First-principles data

With r2SCAN+rVV10, we obtain for SnSe2 [R-3m] (on the lattice of PtSe2) a nearest-neighbor distance averaged over all atoms of 2.656 Å and an average of the 6 shortest interatomic distances from the Sn site of 2.656 Å. Calculations on Pb₃CdBi [P2₁/m] (same cell size and shape as In₃CdBi) with PBEsol yield a nearest-neighbor distance averaged over all atoms of 3.160 Å and an average of the 12 shortest interatomic distances from the Pb site of 3.345 Å. Calculations on MgY₂Ni₉ [R3m] (+1.5% biaxial strain parallel to (10-10), zero out-of-plane strain) with PBEsol yield a nearest-neighbor distance averaged over all atoms of 2.518 Å, a smallest first-neighbour distance of nickel of 2.407 Å and a distance from nickel to the furthest atom in its first coordination sphere of 2.489 Å. With HSE06, we obtain for Na₂Li₂MgZnTe₄ [Cm] (+3.6% strain along the [010] axis, no transverse cell relaxation) a nearest-neighbor distance averaged over all atoms of 2.818 Å, a smallest first-neighbour distance of sodium of 3.125 Å and a distance from sodium to the furthest atom in its first coordination sphere of 3.691 Å. Calculations on Be2Mg3Se2Te3 [R3m] (+2% biaxial strain in the (0001) plane, other dimensions held) with HSE06 yield a nearest-neighbor distance averaged over all atoms of 2.528 Å, a smallest first-neighbour distance of tellurium of 2.425 Å and a distance from tellurium to the furthest atom in its first coordination sphere of 2.812 Å. With r²SCAN, we obtain for WAl₅ [R32] (+2% biaxial strain parallel to (10-10), zero out-of-plane strain) a nearest-neighbor distance averaged over all atoms of 2.753 Å, a smallest first-neighbour distance of tungsten of 2.756 Å and a distance from tungsten to the furthest atom in its first coordination sphere of 2.873 Å. Calculations on MnFe₈Pt₂Pd [Amm2] ([001], [010] shear strain component = +4.5%) with r²SCAN (remark: not the ground state) yield a nearest-neighbor distance averaged over all atoms of 2.544 Å, a smallest first-neighbour distance of iron of 2.513 Å and a distance from iron to the furthest atom in its first coordination sphere of 2.840 Å. With r²SCAN, we obtain for Rh₈Cu [I4/mmm] ([001], [100] shear strain component = +3%) a nearest-neighbor distance averaged over all atoms of 2.648 Å, a smallest first-neighbour distance of copper of 2.657 Å and a distance from copper to the furthest atom in its first coordination sphere of 2.724 Å. Calculations on HfNbS4 [P-3m1] (on the lattice of HfNbSe4) with r2SCAN+rVV10 yield a nearest-neighbor distance averaged over all atoms of 2.539 Å and an average of the 3 shortest interatomic distances from the S site of 2.539 Å. With PBEsol, we obtain for Co₅GaC₂ [Immm] (+1% biaxial strain parallel to (001), zero out-of-plane strain) a nearest-neighbor distance averaged over all atoms of 2.019 Å, a smallest first-neighbour distance of carbon of 1.919 Å and a distance from carbon to the furthest atom in its first coordination sphere of 2.138 Å. With r²SCAN, we obtain for Al₂Au₂Sn [P3m1] (same cell size and shape as Ga₂Au₂Sn) a nearest-neighbor distance averaged over all atoms of 2.645 Å and an Al-site bond distance averaged over the first neighbor shell of 2.747 Å. Calculations on In₄NAs₃ [Pmm2] (+1.5% biaxial strain parallel to (001), zero out-of-plane strain) with r²SCAN yield a nearest-neighbor distance averaged over all atoms of 2.434 Å, a smallest first-neighbour distance of indium of 2.213 Å and a distance from indium to the furthest atom in its first coordination sphere of 2.627 Å. With PBEsol, we obtain for Pt2CuAgGa4 [Pm] (on the lattice of Pt2AgAuGa4) a nearest-neighbor distance averaged over all atoms of 2.540 Å and an average of the 10 shortest interatomic distances from the Cu site of 2.768 Å. Calculations on Mg₂IrZnO₆ [R3] ([11-20], [0001] shear strain component = +3%) with r²SCAN yield a nearest-neighbor distance averaged over all atoms of 1.961 Å, a smallest first-neighbour distance of iridium of 1.926 Å and a distance from iridium to the furthest atom in its first coordination sphere of 1.973 Å. Calculations on β-Zn2V2O7 [C2/m] (+5.4% shear strain between [010] and [100]) with HSE06 yield a nearest-neighbor distance averaged over all atoms of 1.744 Å, a smallest first-neighbour distance of oxygen of 1.656 Å and a distance from oxygen to the furthest atom in its first coordination sphere of 1.739 Å. Calculations on RhSn4 [P3121] (+2% biaxial strain in the (11-20) plane, other dimensions held) with r²SCAN yield a nearest-neighbor distance averaged over all atoms of 2.792 Å, a smallest first-neighbour distance of tin of 2.752 Å and a distance from tin to the furthest atom in its first coordination sphere of 3.441 Å. Calculations on PbZnSeTe [P2/m] (same cell size and shape as PbCdSeTe) with r²SCAN yield a nearest-neighbor distance averaged over all atoms of 2.941 Å and an average of the 6 shortest interatomic distances from the Zn site of 2.933 Å. Calculations on Ca₂SnO₄ [Pbam] (+3% biaxial strain parallel to (100), zero out-of-plane strain) with HSE06 yield a nearest-neighbor distance averaged over all atoms of 2.179 Å, a smallest first-neighbour distance of tin of 2.043 Å and a distance from tin to the furthest atom in its first coordination sphere of 2.175 Å. Calculations on SnSiTe₃ [P-31m] (+1.5% biaxial strain parallel to (0001), zero out-of-plane strain) with r2SCAN+rVV10 yield a nearest-neighbor distance averaged over all atoms of 2.600 Å, a smallest first-neighbour distance of silicon of 2.325 Å and a distance from silicon to the furthest atom in its first coordination sphere of 2.524 Å. With PBEsol, we obtain for RbMnC3N3 [Fm-3m] (on the lattice of CsMnC3N3) a nearest-neighbor distance averaged over all atoms of 1.573 Å and an average of the 24 shortest interatomic distances from the Rb site of 3.572 Å. With r²SCAN, we obtain for Sr₃Ge₂O₇ [Cmcm] (same cell size and shape as Sr₃Sn₂O₇) a nearest-neighbor distance averaged over all atoms of 2.134 Å and an average of the 6 shortest interatomic distances from the Ge site of 1.994 Å. With PBEsol, we obtain for Co₃Au₃Ag₂ [Pm] (same cell size and shape as Co₃Au₃In₂) a nearest-neighbor distance averaged over all atoms of 2.662 Å and an average of the 12 shortest interatomic distances from the Ag site of 2.801 Å. Calculations on Sc2TiCu [P4/mmm] (-1.5% uniaxial strain along [001], other dimensions held) with r²SCAN yield a nearest-neighbor distance averaged over all atoms of 2.864 Å, a smallest first-neighbour distance of scandium of 2.803 Å and a distance from scandium to the furthest atom in its first coordination sphere of 3.113 Å. With r2SCAN+D3(BJ), we obtain for Sn5SSe5Te4 [P3m1] (+2% biaxial strain in the (0001) plane, other dimensions held) a nearest-neighbor distance averaged over all atoms of 2.808 Å, a smallest first-neighbour distance of tellurium of 2.910 Å and a distance from tellurium to the furthest atom in its first coordination sphere of 2.927 Å.